Formula  Case  Theory  Mean net Bader charge of Zn [e]  Mean net Bader charge of O [e]  Mean net Bader charge of S [e]
zinc blende ZnO with S on 2.08% of the anion sites  stress-free, Zn48O47S cell  r²SCAN+rVV10  1.27  -1.28  -0.99